First-principles data

compound & space group & case & theory & remark & result & measured \\
\hline
BAl$_{3}$N$_{4}$ & P$\bar{4}$3m & substitutional mercury impurity at the boron site, 1 in 4 & r²SCAN+D4 & doubtful & net spin moment of the cell 0.972 μB & - \\
KFe2As2 & I4/mmm & (101) surface, 3.6 Å film & DFT (PBE) & - & magnetic moment 0.87 μB per atom & - \\
In$_{2}$BAs$_{3}$ & P3m1 & (11$\bar{2}$0) surface plane, 4.0 Å film & DFT (PBEsol) & - & ionization energy 5.29 eV & - \\
HfTaC$_{2}$ & P4/mmm & neutral carbon monovacancy (next to 4 Hf and 2 Ta), 32-atom cell, from the pure elements & PET-MAD-S 1.6 (machine-learned potential) & - & formation energy 1.26 eV & - \\
Pd2AuInSn & P3m1 & Fe substituting for Pd (next to 3 Au, 2 In, 3 Pd and 3 Sn), 1 in 12 & WC & doubtful & net spin moment of the cell 2.268 μB & - \\
manganese distannide & I4/mcm & (101) surface plane, 8.2 Å film & DFT-LDA & - & magnetic moment 0.71 μB per atom & - \\
In5GaP6 & P-4m2 & neutral Ga-on-In antisite (site 1 of 3), 24-atom cell & DFT (PBEsol) & - & mean outward shift of the defect site's first shell of neighbours -0.139 Å; largest shift of a host atom 0.146 Å & - \\
Cd$_{2}$ZnTe$_{3}$ & I$\bar{4}$m2 & (100) surface plane, 4.5 Å film & revPBE+D3(BJ) & - & electron affinity 2.80 eV & - \\
Bi$_{4}$Sb$_{4}$Se$_{5}$STe$_{6}$ & Pm & - & PET-OMAD-S+D3(BJ) (machine-learned potential) & - & bulk modulus 47 GPa & - \\
WMoO6 & P4mm & - & DFT (PBE) & - & calculated gap between filled and empty levels 0.159 eV & - \\
GeBi$_{2}$I$_{2}$ & R$\bar{3}$m & atomically thin sheet, 1 layer & DFT-LDA & doubtful & density of states within about 0.2 eV of the Fermi level 0.030 states/eV per atom & - \\
B$_{2}$PN & - & atomically thin sheet & DFT (PBEsol) & - & ionization energy 4.85 eV & - \\
ZrPtS2Se2 & Pm & sheet, 1 layer & r²SCAN+D3(BJ) & - & cleavage energy 0.38 J/m² & - \\
PtNiSi2 & Pmn21 & (100) surface, 8.8 Å film & WC & - & work function 4.86 eV & - \\
Zn$_{3}$SiGe$_{2}$N$_{6}$ & C2/m & neutral zinc monovacancy (site 2 of 2), 36-atom cell, from the pure elements & PET-OMat-S+D3(BJ) (machine-learned potential) & - & formation energy 1.89 eV & - \\
Ga4AsP3 & P-43m & Sb substituting for As, 1 in 4 & DFT (PBE) & doubtful: it includes the strain energy of another functional's geometry & substitution energy 0.80 eV & - \\
Li$_{7}$Pb$_{2}$ & Cmmm & neutral lithium on the lead site (next to 13 Li and 1 Pb), 36-atom cell & DFT (r2SCAN) & - & mean outward shift of the defect site's first shell of neighbours 0.067 Å; largest shift of a host atom 0.129 Å & - \\
B1 aluminium nitride & - & (001) surface plane, 4.0 Å film & DFT (PBEsol) & - & calculated band gap 3.04 eV & bulk AlN (phase not stated): band gap 5.9 eV (298 K, listed as indirect) \\
GeGa$_{2}$Te$_{4}$ & - & neutral gallium monovacancy (site 1 of 2) in a sheet, 28-atom cell, from the pure elements & DFT (PBEsol) & - & formation energy 1.48 eV & - \\
titanium orthosilicate & I$\bar{4}$ & neutral titanium monovacancy, 24-atom cell, from the pure elements & DFT (PBEsol) & doubtful: it includes the strain energy of another functional's geometry & formation energy 16.73 eV & - \\
wulfenite (lead molybdenum oxide) & I4$_{1}$/a & - & DFT (r2SCAN) & - & hole mass (harmonic mean over directions) 1.346 m_e & - \\
Mg$_{5}$Se$_{2}$Te$_{3}$ & C2/m & (100) surface plane, 4.6 Å film & DFT (PBEsol) & doubtful: it includes the strain energy of another functional's geometry & surface energy 0.46 J/m² & - \\
m-lithium zirconium oxide & - & (010) surface plane, 13.6 Å film & DFT (r2SCAN) & - & ionization energy 5.61 eV & - \\
HfVS$_{4}$ & P$\bar{3}$m1 & substitutional tantalum impurity at the hafnium site, 1 in 4 & PBE+D3(BJ) & - & lattice constant a 3.396 Å; lattice constant c 11.19 Å; mean distance from the doped site to its 6 nearest neighbours 2.457 Å; change in volume per atom -2.204 % & - \\